Simulation summary

- CuNiSrSi(11-20) slab (R3m), 6.1 Å film: DFT (r2SCAN) E_surf 1.24 J/m²
- Sr2MnS2F2 (P-4m2), neutral Sr vacancy, 28-atom cell: PBEsol+DMFT largest screened d-shell local moment in the paramagnetic phase 4.422 Bohr magnetons, largest instantaneous d-shell magnetic moment 4.496 Bohr magnetons
- NiMnSrAs2 (I-4m2): DFT-LDA magnetic moment 0.47 Bohr magnetons per atom
- ordered In0.4Ga0.6As0.4Sb0.6(100) slab (Imm2), 4.3 Å film: DFT (r2SCAN) E_vac − E_VBM 4.90 eV
- Ba2Mg6In (C2/m), (100) surface, 15.9 Å film: DFT (r2SCAN) calculated bandgap 0.00 eV
- Mo5VTi2 (I4/mmm), neutral vacancy on the vanadium sublattice, 32-atom cell, from the pure elements: DFT (PBEsol) formation enthalpy 3.69 eV
- ordered PbS0.375Se0.125Te0.5 (R-3m), neutral vacancy on the Te sublattice (site 1 of 2), 32-atom cell: hybrid DFT (HSE06) calculated maximum bandgap in the neighbourhood of the Fermi energy 0.366 eV, calculated energy gap between occupied and unoccupied states 0.366 eV
- Y2CaO4 (Fd-3m), Pb dopant on an Y site, 1 in 16: DFT (r2SCAN) net spin magnetisation per cell 1 Bohr magnetons, largest single-site spin moment (m_max) 0.200 Bohr magnetons
- ordered Y4CSe0.5S1.5 (C2/m): PET-OMAD-S (machine-learned potential) mean atomic volume 22.5 Å³/atom
- rocksalt hafnium nitride, Au dopant on a Hf site, 1 in 27: BLYP (remark: doubtful: it includes the strain energy of another functional's geometry) ΔE_sub 5.70 eV
- Al6Cu7 (R-3m), Pd dopant on a Cu site (12-fold site), 1 in 28: SOGGA (remark: doubtful) D(E) averaged from about 0.4 eV below to about 0.4 eV above EF 0.305 states/eV per atom
- BaAu2SnS4 (I222), (010) surface, 3.8 Å film: r²SCAN+SOC electron affinity (EA) 3.70 eV
- In5Rh2(001) slab (C2/m), 14.3 Å film: BEEF-vdW D(E) averaged from about 0.2 eV below to about 0.2 eV above EF 0.470 states/eV per atom
- CoNiAs (P-62m), (10-10) surface, 10.4 Å film: SG4 vacuum work function 4.68 eV
- V3Ni2 (I4/mmm), (101) surface, 9.9 Å film: MEAM (force field) E_surf 2.37 J/m²
- ruthenium trioxide (RuO3) (P6_322): PBEsol+DMFT calculated bandgap 0.00 eV
- OsLi3O4(010) slab (C2/m), 4.3 Å film: hybrid DFT (HSE06) (remark: not the ground state) calculated bandgap 0.00 eV
- Al4CuRu4Nb (Amm2), neutral Al antisite on the Ru site (next to 4 Al, 4 Nb and 6 Ru), 40-atom cell: DFT (r2SCAN) average outward breathing displacement of the defect's nearest neighbours 0.010 Å, largest displacement of a host atom 0.090 Å
- Pd2ZrMg(110) slab (Fm-3m), 4.6 Å film: r²SCAN+D3(BJ)-ATM D(E) averaged from about 0.2 eV below to about 0.2 eV above EF 0.804 states/eV per atom
- NbHf3O (R-3m): AM05 D(E) averaged from about 0.4 eV below to about 0.4 eV above EF 0.702 states/eV per atom
- Al2CuRh3 (P4/mmm), Si dopant on an Al site, 1 in 8: DFT (r2SCAN) unit cell dimension a 2.959 Å, lattice constant c 8.880 Å, mean dopant–neighbour distance over the 14 closest atoms 2.712 Å, ΔV/V (per-atom volumes) -0.514 %
- Y3ScO6 (R-3), S substituting for O (site 2 of 2), 1 in 24: DFT (PBEsol) ΔE_sub 3.22 eV
- ordered Cd0.2Zn0.8O (I-4m2): DFT (r2SCAN) unit cell dimension a 3.275 Å, lattice constant c 23.46 Å
- Cu2SrSiS4 (I-42m), Bi dopant on a Si site, 1 in 4: DFT (r2SCAN) unit cell dimension a 6.184 Å, mean dopant–neighbour distance over the 4 closest atoms 2.581 Å, ΔV/V (per-atom volumes) 6.018 %